Simulation summary

compound & symmetry & case & method & remark & result \\
\hline
Sr2Ca2In2N & I41/amd & (110) surface, 3.6 Å film & r2SCAN & - & specific surface energy 0.63 J/m2 \\
tetragonal Y$_2$NiIn & P4/mmm & (110) face, film thickness 9.6 Å & r2SCAN & - & computed E$_g$ 0.00 eV \\
HfPtSi & Pnma & Mn substituting for Si, 1 in 8 & AM05 & doubtful: the moment doesn't fit the electron count, so bands are partly filled on this k-mesh & cell spin magnetic moment 3.149 μ_B; maximum local spin moment 3.061 μ_B \\
Cu3Au-type PtCu$_3$ & - & Sc-for-Cu substitution (ScCu), 1 out of 24 & r2SCAN & - & DOS near E$_F$ (about ±0.4 eV) 0.332 states/eV per atom \\
HfTe4 & P4/mcc & - & HSE06 & - & DOS near E$_F$ (about ±0.4 eV) 0.140 states/eV per atom \\
trigonal Hf$_2$TeS$_3$ & P-3m1 & - & HISS & - & computed E$_g$ 1.01 eV \\
orthorhombic PdPt$_3$Ge$_2$ & Pmc2$_1$ & neutral Pd on the Ge site (PdGe) (next to 4 Pd and 5 Pt), calculated in a cell of 24 atoms & r2SCAN+SOC & - & DOS near E$_F$ (about ±0.4 eV) 0.417 states/eV per atom \\
tetragonal Ca$_2$Co$_4$Ge$_3$P & P4mm & neutral Ge on the P site (GeP), calculated in a cell of 40 atoms & PBEsol & - & DOS near E$_F$ (about ±0.4 eV) 0.593 states/eV per atom; cell spin magnetic moment 0.000 μ_B; maximum local spin moment 0.000 μ_B \\
Cs2TeCl4I2 & I4/mmm & (101) surface, 6.3 Å film & HSE06 & - & specific surface energy 0.04 J/m2 \\
triclinic IrTe2 & P-1 & (001) surface, 8.5 Å film & r2SCAN & - & DOS near E$_F$ (about ±0.2 eV) 0.676 states/eV per atom \\
La2AgCu & P4/mmm & (110) surface, 7.9 Å film & PBEsol & - & work function Φ 3.01 eV \\
monoclinic ScAlN$_2$ & Pm & - & PBEsol & - & computed widest gap in the density of states around E$_F$ 3.068 eV; computed occupied-unoccupied gap 3.068 eV \\
monoclinic CoI$_2$O$_6$ & P2$_1$ & N-for-O substitution (NO) (site 1 of 6), 1 out of 24 & MS0 & - & cell spin magnetic moment 13 μ_B; maximum local spin moment 2.830 μ_B \\
orthorhombic Fe$_2$Co$_5$Si & Pbam & neutral Si on the Fe site (SiFe), 32-atom supercell, referenced to the pure elements & r2SCAN & - & E$_{form}$ -0.63 eV \\
SrNi2As2O8 & R-3 & - & PBEsol+DMFT & - & largest local d moment surviving at long times in the paramagnet 1.867 μ_B; maximum short-time (τ = 0) d-shell moment 1.903 μ_B \\
trigonal SrRu$_2$O$_6$ & P-31m & (11-20) face, film thickness 10.5 Å & HSEsol & doubtful: the run may have ended in a false, metastable or unconverged electronic or spin state & work function Φ 5.35 eV \\